Calculated properties

[GGA-PBEsol] niobium(II) sulfide (P-6m2), Fe(Nb), 25% Fe substitution: DOS within ~0.4 eV of E_F = 0.646 states/eV per atom, spin polarization around the Fermi energy = 0.31 %, total magnetization of the cell = 0.619 Bohr magnetons, largest on-site spin moment = 0.614 Bohr magnetons
[GGA-PBEsol] Ba2ZrFeO6 (I4/mmm): DOS within ~0.4 eV of E_F = 0.324 states/eV per atom, spin polarization around the Fermi energy = -95.30 %, largest on-site spin moment = 1.619 Bohr magnetons
[HSE06 hybrid DFT] Mg2TiSn (P4/mmm), Cd substituting for Mg, 1 in 16: DOS within ~0.4 eV of E_F = 0.423 states/eV per atom
[r2SCAN meta-GGA] TaNbW14 (Cmmm): DOS within ~0.4 eV of E_F = 0.375 states/eV per atom
[GGA-PBEsol] Rh2NiAl (Fm-3m), Cu(Ni), sublattice concentration 1/8: DOS within ~0.4 eV of E_F = 1.040 states/eV per atom, spin polarization around the Fermi energy = -34.76 %, total magnetization of the cell = 11.92 Bohr magnetons, largest on-site spin moment = 0.843 Bohr magnetons
[r2SCAN meta-GGA] CrB-type scandium monosilicide (Cmcm), Ru(Si), sublattice concentration 1/14: DOS within ~0.4 eV of E_F = 0.553 states/eV per atom
[GGA-PBEsol] delta-Al3Ni2 (P-3m1): DOS within ~0.4 eV of E_F = 0.298 states/eV per atom
[HSE06 hybrid DFT] K2NbRuO6 (Fm-3m), V(O)^×, cell size N_atoms = 30: DOS within ~0.4 eV of E_F = 0.272 states/eV per atom
[GGA-PBEsol] La2PdCu3Sn4 (C222), Ge substituting for Sn (site 2 of 3), 1 in 12: DOS within ~0.4 eV of E_F = 0.437 states/eV per atom
[GGA-PBEsol] V12MnAl3 (Pmmm), Vac(V)^× (site 2 of 5), cell size N_atoms = 32: DOS within ~0.4 eV of E_F = 1.079 states/eV per atom
[r2SCAN+SOC] BaSrPdAg (F-43m), neutral Ag vacancy, 32-atom cell: DOS within ~0.4 eV of E_F = 0.539 states/eV per atom
[BEEF-vdW] HfMoCr4 (F-43m): DOS within ~0.4 eV of E_F = 1.137 states/eV per atom
[HSE06 hybrid DFT] MgTiIrRh (F-43m): DOS within ~0.4 eV of E_F = 0.108 states/eV per atom
[HSE06 hybrid DFT] Ti6Pt7Al16 (Fm-3m): DOS within ~0.4 eV of E_F = 0.229 states/eV per atom
[HSE06 hybrid DFT] TaNbC2 (R3m), S(C) (site 5 of 8), 12.5% S substitution: DOS within ~0.4 eV of E_F = 0.272 states/eV per atom
[HSE03] fct CoPt, In(Pt), 25% In substitution: DOS within ~0.4 eV of E_F = 0.362 states/eV per atom, spin polarization around the Fermi energy = -41.88 %, total magnetization of the cell = 9.191 Bohr magnetons, largest on-site spin moment = 2.313 Bohr magnetons
[rVV10] Ti2Mo3S10 (Cm): DOS within ~0.4 eV of E_F = 0.354 states/eV per atom, isotropic shear modulus μ (Hill approximation) = 30.13 GPa, VRH-averaged elastic modulus E = 76.25 GPa, Poisson's ratio ν_H in the Hill approximation = 0.265
[OFR2] Ba4MgAgSn4 (Cm): DOS within ~0.4 eV of E_F = 0.480 states/eV per atom
[HSE06 hybrid DFT] W2RuNi (P4/mmm): DOS within ~0.4 eV of E_F = 0.425 states/eV per atom
[r2SCAN meta-GGA] Fe5Co3B8 (Pm): DOS within ~0.4 eV of E_F = 0.526 states/eV per atom, spin polarization around the Fermi energy = -41.99 %, largest on-site spin moment = 1.652 Bohr magnetons
[vdW-DF-cx] Ta2W2SSe7 (Pm), V(Se)^× (site 7 of 7), cell size N_atoms = 24: DOS within ~0.4 eV of E_F = 0.471 states/eV per atom
[BEEF-vdW] Ca3Zn9In2Ga (Fmm2): DOS within ~0.4 eV of E_F = 0.421 states/eV per atom
[r2SCAN+SOC] Y3IrPd2Al3 (P31m), Au(Pd), sublattice concentration 1/6 (remark: doubtful: the average over energy may be far from the value at the Fermi level itself, and can even change the other way): DOS within ~0.4 eV of E_F = 0.638 states/eV per atom
[HSE12s] YPt2Al3 (P-3m1) (remark: doubtful): DOS within ~0.4 eV of E_F = 0.314 states/eV per atom